DFT results

Formula; Space group; Case; Method; Energy relative to the unstrained structure [meV per atom]; Uniaxial normal stress (compression negative) [GPa]
monoclinic Cd2Ge3O8; No. 12; uniaxial strain ε = -2.4% along [100]; PBEsol; 3.591; -4.065